Computed values

Task: estimate the rev-vdW-DF2 result for the band of the Si-H stretch of SiH bonded to three Si (2 modes per cell) beside the reacting site before the step SiH2Cl2(g) → SiHCl2* + H* (at two bonded surface atoms (bare Si and bare Si)) on Si(110) slab with H atoms on the remaining surface sites (1.3 nm² cell) (remark: not checked against measurements).
Answer: infrared intensity (per cell, field normal to the surface) 19 km/mol

Q: What does PBEsol ΔSCF on r2SCAN+rVV10 geometries give for an N atom (bonded to 3 Si, and to Hf of the surface) of intact adsorbed trisilylamine on a-HfO2 with F coverage of 6.7 nm⁻² (coverage 0.84 per nm²) (remark: not checked against measurements; one small patch, and a learned potential made the glass; the surface is metastable, as it has a lower form)?
A: The core-level N 1s binding-energy shift (relative to N bonded to 3 Si in gaseous SiH3(NSi2H6)) is 0.53 eV.

Q: What does hybrid DFT (HSE06) give for a substitutional Cd impurity at the Ga site next to a substitutional Fe impurity at the Ga site in wurtzite GaN in P6_3mc, #186 (in its lowest form at each charge) (remark: the spin is unsure; not checked against measurements)?
A: The change in formation energy at a hydrostatic volume change of -1.5% (charge +1, Fermi level at the valence band top) is 156 meV, the change in formation energy at a hydrostatic volume change of +1.5% (charge +1, Fermi level at the valence band top) is -156 meV, the change in formation energy at +2% biaxial strain in the (001) plane (charge +1, Fermi level at the valence band top) is -300 meV, the change in formation energy at -1% strain under uniaxial stress along [100] in the most favourable orientation (charge +1, Fermi level at the valence band top) is 76 meV and the change in formation energy at +1% strain under uniaxial stress along [100] in the most favourable orientation (charge +1, Fermi level at the valence band top) is -50 meV.

Q: What does HSE06 on r2SCAN geometries give for an O atom (bonded to 3 Ga; 3.53 Å from the defect) at an O vacancy (charge +2; the missing O was bonded to 3 Ga; nearest metals Ga at 1.8 Å, Ga at 2.3 Å, Ga at 2.4 Å, Ga at 2.5 Å and In at 3.5 Å) in amorphous In-Ga-O with In:Ga = 1:5 (remark: such values missed their lab check; a learned potential made the glass)?
A: The quadrupole coupling C_Q of ¹⁷O is 5.36 MHz.

Task: estimate the LAK on r2SCAN geometries result for an In atom (bonded to 5 O at 2.07 to 2.25 Å) (the lower in coupling of 2 such) in amorphous In-Ga-O with In:Ga = 1:1 (defect-free, quenched sample 8) (remark: such values missed their lab check, which had only other elements; a learned potential made the glass; the sign means little, as η is near 1).
Answer: quadrupole coupling C_Q of ¹¹⁵In 257 MHz

Task: estimate the r2SCAN+rVV10 result for Cu_5 cluster on the clean GaAs(110) surface (lowest form found, unreacted with the surface) (remark: this method missed its lab check; may include a change of the surface itself; an atom lies within the surface; the intact adatom is only metastable).
Answer: binding energy per atom against isolated adatoms (positive if bound) 0.71 eV

Task: estimate the r2SCAN+rVV10 result for a C atom (in CH3; bonded to 3 H, and to Pd of the surface; one of 2 alike) of reacted GaMe3 (split into CH3Ga (on Pd) and 2 × CH3 (on Pd)) on bare Pd(111) surface (coverage 0.95 per nm²) (remark: other products may be lower).
Answer: bond length C-H 1.09 Å, bond length C-Pd (to the surface) 2.03 Å and height above the adsorbate-free surface's top heavy atom 2.2 Å

Task: estimate the DFT-PBEsol result for antipolar orthorhombic Pbca ZrO2 (clamped to the polar phase's (011) plane at -1% biaxial strain, in its own lowest orientation) (remark: not checked against measurements).
Answer: shortest edge of the pseudocubic cell 5.026 Å, middle edge of the pseudocubic cell 5.068 Å and longest edge of the pseudocubic cell 5.204 Å